Computed values

Within r2SCAN, an extra K atom in amorphous Y2Si2O7 (charge +1, mean over cells) (remark: a learned potential made the glass) is found to have a Bader charge of K at the start of migration of 0.85 e, a total spin moment at the initial state (IS) of the hop of 0.0 μB, a d$_{NN}$(K) in the initial state of migration of 2.51 Å and an initial-state strain energy of the glass matrix for migration of 0.31 eV.
K on Rh's site in RhSi (Pnma) was studied in r2SCAN, where its partial charge on potassium from Bader analysis equals 0.62 e, its local magnetic moment on K equals 0 μB, its defect relaxation volume equals 16.7 Å³, its minimum K-Rh distance equals 2.62 Å and its minimum K-Si distance equals 2.79 Å.